Computed values

| Formula | Symmetry | Case | Method | Remark | γ_surf [J m-2] |
|---|---|---|---|---|---|
| cesium gold phosphide CsAu2P | Cmcm, No. 63 | (010) facet, 7.2 Å thick | DFT-r2SCAN | - | 0.18 |
| tantalum cobalt nickel silicide TaCoNiSi3 | R3m, No. 160 | (11-20) facet, 7.7 Å thick | DFT-PBEsol | - | 2.18 |
| cobalt vanadium oxide Co2V2O7 | C2/m, No. 12 | (010) facet, 8.5 Å thick | DFT-r2SCAN | doubtful: the cell isn't fully relaxed | 0.64 |
| tungsten molybdenum oxide WMo2O6 | P4_2/mnm, No. 136 | (100) facet, 9.8 Å thick | DFT-r2SCAN | - | 1.52 |
| silver chromium telluride AgCrTe2 | R-3m, No. 166 | (11-20) facet, 7.9 Å thick | DFT (LDA) | doubtful: it includes the strain energy of another functional's geometry | 0.48 |
| Pt-Pd-Bi compound PtPd3Bi8 | R-3, No. 148 | (0001) facet, 3.9 Å thick | r2SCAN+SOC | doubtful: it includes the strain energy of another functional's geometry | 0.34 |
| magnesium silver titanium selenide MgAg2TiSe4 | I-4, No. 82 | (100) facet, 8.9 Å thick | DFT-PBEsol | - | 0.32 |
| Mn-Ir compound Mn5Ir | P-62m, No. 189 | (10-10) facet, 7.6 Å thick | MACE-MPA-0 (machine-learned potential) | - | 2.55 |
| Mg4IrPtSi2 | P-6m2 | (11-20) surface, 4.2 Å film | DFT-PBEsol | - | 1.35 |
| lanthanum nitride LaN2 | C2/c, No. 15 | (010) facet, 4.1 Å thick | DFT-HSE06 | doubtful: it includes the strain energy of another functional's geometry | 1.12 |
| Sc3Rh2 | P-3m1 | (0001) surface, 5.5 Å film | OFR2 | doubtful: it includes the strain energy of another functional's geometry | 1.01 |
| fcc Ir(311) surface | Fm-3m, No. 225 | 3.5 Å thick | HSE03 | doubtful: it includes the strain energy of another functional's geometry | 3.06 |
| magnesium nickel phosphide MgNi4P2 | R-3m, No. 166 | (11-20) facet, 9.4 Å thick | DFT-HSE06 | doubtful: it includes the strain energy of another functional's geometry | 1.47 |
| strontium calcium sulfide SrCa4S5 | C2/m, No. 12 | (100) facet, 11.6 Å thick | DFT-HSE06 | - | 1.26 |
| nickel silver silicide Ni2AgSi | P4/mmm, No. 123 | (110) facet, 7.7 Å thick | DFT-PBEsol | - | 1.55 |
| Ir-Cu compound IrCu | P4/nmm, No. 129 | (100) facet, 10.8 Å thick | DFT-HSE06 | doubtful: it includes the strain energy of another functional's geometry | 2.56 |